1. Bi at the coincidence interface of Cu(111) with Ru(0001), one solute atom per 0.72 nm², matched at 13:12 surface cells, rotated by 16.1°, Ru strained by -2.7% and -2.7%: GGA-PBEsol (remark: not checked against measurements; an idealized interface, with no sites tried inside the Ru) lowest segregation energy, referenced to a substitutional site in bulk Cu (negative values favour segregation) -0.40 eV
2. (N2)_i in low-density a-InGaZnO4 (ρ = 5.53 g cm⁻³), mean over sites beside voids, Fermi level at the conduction band minimum, against N2 gas: r²SCAN (remark: a learned potential made the glass; not checked against measurements; without dispersion) E^f (q = 0) 0.28 eV
3. atomic H adsorbed on Ir(111) precovered with 3.9 CH per nm², 1.03 nm² cell: rev-vdW-DF2 (remark: this method missed its lab check on clean surfaces) reaction energy of formation from gaseous H2 -0.44 eV, change in adsorbate binding energy from the clean surface (positive = weakened, negative = strengthened) 0.06 eV
4. elementary step SiHI* + * → SiH* + I* on CoSi2(111) with Si termination: harmonic transition-state theory on r2SCAN+rVV10//rev-vdW-DF2 (remark: the same calculation in rev-vdW-DF2 missed its lab check on barriers) lg(k_fwd/s⁻¹) at 200 °C 9.6, lg(k_fwd/s⁻¹) at 300 °C 10.2, lg(k_fwd/s⁻¹) at 400 °C 10.6, log10 of the backward rate constant in site⁻¹ s⁻¹ at 300 °C and unit coverages 5.0
5. Heusler ScPd2In (Fm-3m), r2SCAN structure: PBEsol + Boltzmann transport with a constant mean free path (remark: not checked against measurements; the lattice has imaginary phonons at 295 K in one or more functionals) Δρ⊥/ρ0 (orbital, averaged over three axes, Bλ = 100 T·nm) 0.95 %, Δρ⊥/ρ0 (orbital, averaged over three axes, Bλ = 1000 T·nm) 29 %, orbital Δρ/ρ (B ∥ I, three-axis average, Bℓ = 100 T nm) 0.32 %, orbital Δρ/ρ (B ∥ I, three-axis average, Bℓ = 1000 T nm) 8.7 %
6. gaseous Si(nPr)F3, name: trifluoro(propyl)silane: B2GP-PLYP-D3(BJ)//ωB97X-D3(BJ) (remark: not checked against measurements) IE_v 11.71 eV, adiabatic ionization energy 10.55 eV
7. SiGe (F-43m) with In on 0.926% of the Si sites (2.2×10²⁰ cm⁻³), ordered alloy, periodic array of neutral dopants, at the undoped r2SCAN lattice, no spin-orbit coupling: r²SCAN (remark: not checked against measurements) energy of the L valley above the CBM (undoped) 0.421 eV, change in L-valley energy upon doping, measured from the conduction band edge 0.003 eV
8. AlBr adsorbed on Al/Sc-terminated Al3Sc(111): rev-vdW-DF2 (remark: this method missed its lab check) energy of adsorption (negative = exothermic) -2.04 eV, E_f [reference phases: Al(s), HBr(g), H2(g)] -1.66 eV
9. F on O's site in amorphous In-Ga-Zn oxide (In:Ga:Zn = 1:4:1), at an O site originally bonded to Ga at 1.82 Å, Ga at 1.83 Å, Zn at 2.02 Å: HISS (remark: a learned potential made the glass; not checked against measurements; one site in one model) V_O filling energy per ½F2 (charge 0 vacant, +1 occupied, εF at the CBM, negative if energy is released) -3.72 eV, V_O filling energy per ½F2 (charge +2 vacant, +1 occupied, εF at the CBM, negative if energy is released) -5.75 eV
10. cubic elemental tantalum (Im-3m, cubic), iron on a tantalum site at a coherent twin boundary (CTB) on (112), after sliding sideways from the ideal structure: r²SCAN Q_Bader(Fe), site nearest the fault plane -0.58 e, shortest interatomic distance from Fe at the site adjacent to the fault plane (closest site) 2.752 Å, net atomic charge of Fe from Bader analysis, far from the fault -0.70 e, shortest bond length of Fe in the bulk-like region away from the fault 2.775 Å, relaxation volume far from the fault -6.9 Å^3
11. nitrogen vacancy (V_N) in the vicinity of the Al2O3/Al0.25Ga0.75N(0001) interface, 1.5 Å into the Al0.25Ga0.75N from interface 1, the Ga face, (0001), of Al0.25Ga0.75N against Al2O3, at a site bonded to 1 Al + 3 Ga: TASK (remark: one site in one model; the defect moves or rebonds away from this site; the same calculation in HSE06 missed its lab check) thermodynamic charge-state transition energy (+1/-1) from the valence band top of Al0.25Ga0.75N 3.41 eV
12. two-dimensional NbOCl2 monolayer with the NbOI2-type lattice, at +2% strain along the metal-oxygen chain axis with the other axis held, relaxed from a polar start: LDA (remark: not checked against measurements) lattice constant along the metal-oxygen chain axis 3.898 Å, lattice constant along the halogen-bridged axis 6.590 Å, thickness d (outermost atomic plane to outermost atomic plane) 3.83 Å, metal dimerization (long minus short metal-metal distance across the halogen bridges) 0.770 Å, in-plane 2D polarization 170 pC/m, metal-ion effective charge averaged over its polar off-centering 9.8 e
13. monoclinic zirconium(IV) oxide (P21/c, monoclinic), Ti dopant on a Zr site paired with interstitial O, charge 0, C1 symmetry, local vibrational mode: the only one, mainly a stretch of O-O: PBEsol at r2SCAN's lattice (remark: its lab check passed, but had no case like this; the structure may be metastable in r2SCAN) vibrational frequency in the harmonic approximation 892 1/cm
14. cubic dysprosium sesquioxide, As dopant on an O site: r2SCAN with HSE06 band edges (remark: an unsure finite-size correction; the host's gap may be too narrow; this method missed its lab check; 4f levels left out) transition level (5+/3+) above Ev 1.82 eV, transition level (5+/3+) below Ec 3.63 eV, transition level (3+/+) above Ev 2.03 eV, transition level (3+/+) below Ec 3.42 eV
15. the gas-phase ion-pair formation e⁻ + BFBr → BBr⁺ + F⁻ + e⁻: r2SCAN-D4//ωB97X-D3(BJ) (remark: not checked against measurements) thermochemical threshold Eth(0 K) 11.87 eV
16. polar o-phase of Hf0.5Zr0.5O2 (Pca2₁), (101) film at +3% biaxial strain, one quasi-random Hf16Zr16O64 cell: GGA-PBEsol (remark: not checked against measurements) mean static relative permittivity at constant strain 30.1, out-of-plane static relative permittivity of the film, strain-clamped 26.8, average ion-clamped dielectric constant ε∞ 5.32, static dielectric constant for E ∥ a (long axis), clamped cell 22.3, strain-clamped static dielectric constant εbb 34.1, low-frequency dielectric constant along [001], the polar axis, at constant strain 33.8
17. diamond-cubic germanium, Pt substitutional, net spin 0 μB at charge 0 and 1 μB at charge -1: HSE06 (remark: the spin is unsure; such values missed their lab check) emission linewidth at 0 K for electron capture by the 0 charge state 0.06 eV
18. two-atom system of uncharged Ne and Ta in free space, lowest electronic state found, spin-unrestricted: scalar-relativistic LDA (remark: unlike r2SCAN's) excess of α over β electrons at an interatomic distance of 1.3 Å 1
19. hexagonal dipalladium silicide (P-62m, hexagonal), diffusion of interstitial O, in the slowest direction, within the (001) plane: RPBE + harmonic transition-state theory on rescaled r2SCAN geometries and vibrations (remark: not checked against measurements; one saddle of the network is mostly a move of host atoms, with an assumed prefactor; reaching this path from the most stable site may cost more) log10 diffusivity (m²/s, T = 100 °C) -28.6, log10 diffusivity (m²/s, T = 400 °C) -19.2, log10 diffusivity (m²/s, T = 800 °C) -14.9, activation energy for diffusion from the Arrhenius slope at 400 °C 1.56 eV, log₁₀[D₀/(m² s⁻¹)] at 400 °C -7.6
20. (100) surface of HfF4, reaction Hf* + 4 F* + Htfac(g) → Hf vacancy + HfF3(tfac)(g) + HF(g) (tfac = trifluoroacetylacetonate) at a top Hf atom (originally bonded to 6 F), 1.52 nm² cell: ωB97M-V//r2SCAN+rVV10 (remark: r2SCAN+rVV10 missed its lab check on which materials etch) overall reaction energy per atom removed 3.42 eV
21. CH* dissociation to C* and H* on the Co/Si termination of CoSi(100): harmonic transition-state theory on r2SCAN+rVV10//rev-vdW-DF2 (remark: the same calculation in rev-vdW-DF2 missed its lab check on barriers; the surface itself rearranges; the slab's lower magnetic state isn't used) log10 of the backward rate constant in site⁻¹ s⁻¹ at 300 °C and unit coverages 7.1
22. SiHCl* dissociation to SiH* + Cl* at the (111) surface of nickel: RPBE//rev-vdW-DF2 (remark: not checked against measurements) reaction energy at infinite separation of the adsorbed species -0.30 eV
23. sapphire (aluminum(III) oxide), Ge dopant on an Al site paired with a vacant O site, charge -2, spin 1/2, about C1 symmetry, nucleus: Al with 5 O at 1.78 to 2.19 Å, 2.36 Å from the atom with the most spin: PBEsol on HSE06 geometries aluminum-27 nuclear quadrupole coupling eQV_zz/h -12.3 MHz, ∫(ρ↑ − ρ↓) dV over the atom's Voronoi cell 0.053 electrons
24. free-standing defect-free graphene with one Mo adatom, at 2% biaxial tensile strain, where it lands: r2SCAN+rVV10 QTAIM charge of Mo 0.28 e, closest Mo–C distance 2.45 Å
25. cubic aluminium (Fm-3m, cubic), random distribution of interstitial boron, 5.8 per 100 lattice sites, atoms at rest, averaged over directions: LDA + Kubo-Greenwood on PBEsol geometries (remark: not checked against measurements) residual electrical resistivity 13.8 μΩ cm, ρ_res/c (c = defect concentration) 2.4 μΩ cm per % of sites
26. gas-phase dissociation Sn(tBu)(NMe2)3 → Sn(NMe2)3 + tBu: PBE0-D3(BJ)//ωB97X-D3(BJ) (remark: not checked against measurements) bond strength (BDE, 0 K) 2.01 eV
27. SiO2-on-Si(001) system compressed by 1.5% along both in-plane axes, Si atom (bonded to 3 Si at 2.31 to 2.37 Å; 0.0 Å from the defect's centre; 0.7 Å into the Si from the interface) at a Si dangling bond (backed by three Si, a centre of the Pb family) (charge -1; 0.7 Å into the Si from the interface) in a stack: HSE06 ΔSCF (remark: atoms' shifts narrowly missed their lab check; one small model of the interface; the frozen core made Si's shifts 12% too large in test molecules) Si 2p binding energy shift with respect to the average in the interior of defect-free silicon -1.49 eV
28. amorphous Si2N2O with 1.7 NH2, 3.4 OH and 3.4 NH per nm², etch step (*N)(*O)2SiF + HF(g) → (*O)2SiF2 + *NH (HF breaking the Si-N back bond, with a neighbouring group of the surface as the proton's relay), at the Si that starts bonded to F at 1.59, O at 1.62, O at 1.62 and N at 1.70 Å, whose 1.70 Å bond breaks, 1.18 nm² cell: r2SCAN+rVV10 (remark: one patch of a glass that a learned potential made; one site of one small amorphous model; the surface is metastable, as it has a lower form) pre-reaction highest occupied energy level of the slab with respect to vacuum -6.01 eV, pre-reaction lowest unoccupied energy level of the slab with respect to vacuum -1.52 eV
29. NH adsorbed on PtSi(011) with Si termination (axes b < a < c), 1.58 nm² cell: optB88-vdW//rev-vdW-DF2 (remark: not checked against measurements; the surface itself rearranges; at best metastable in rev-vdW-DF2; lies above a mixture of thinner and denser layers in rev-vdW-DF2) average formation energy per adsorbate with respect to NH3 and H2 gases, 11.4 adsorbates/nm² 0.40 eV, average formation energy per adsorbate with respect to NH3 and H2 gases, 12.0 adsorbates/nm² 0.39 eV
30. cubic carbon (Fd-3m, cubic), vanadium substitutional, charge -1, 2 unpaired electrons, no free-carrier scattering, 1e20 defects/cm³: HSE06 (partly with r2SCAN force constants) + T-matrix and Boltzmann transport (remark: the same calculation in r2SCAN missed its lab check on dopants that give free carriers; leaves out scattering by the defect's spin or reorientation; from a small supercell, whose images affect the defect strongly) phonon thermal conductivity at 300 K with mean free paths limited to 20 nm by boundary scattering 62.2 W m⁻¹ K⁻¹, phonon thermal conductivity at 300 K with mean free paths limited to 100 nm by boundary scattering 163 W m⁻¹ K⁻¹, phonon thermal conductivity at 300 K with mean free paths limited to 1000 nm by boundary scattering 306 W m⁻¹ K⁻¹
31. gaseous Zn(OAc)2: PBE0-D3(BJ) interatomic distance between the central zinc atom and the oxygen atom of the ligand 2.010 Å, IAO charge on the central Zn 1.47 e, atoms-in-molecules (AIM) charge of the central Zn atom 1.34 e
32. NiAl(110) slab with one Ga atom substituted at the Al site 2.1 Å below its Al/Ni-terminated surface: r2SCAN+rVV10 on rescaled rev-vdW-DF2 geometries (remark: the same calculation in rev-vdW-DF2 missed its lab check on pure metals) substitution energy of Ga for Al (Ga referenced to gas-phase GaH3 minus 3/2 H2, Al to solid Al) -0.99 eV, ΔE_seg (this site minus the equivalent site at 4.2 Å depth) 0.00 eV